Calculated properties

With r2SCAN-D4//ωB97X-D3(BJ), we obtain for gaseous Mo(vtms)(CO)4 (name: tetracarbonyl(vinyltrimethylsilane)molybdenum) (remark: not checked against measurements; a structure keeps a stray imaginary mode) an IE_v of 7.71 eV, an ionization energy (adiabatic) of 7.51 eV, a vertical first electron affinity of 0.77 eV and an adiabatic electron affinity of 1.74 eV.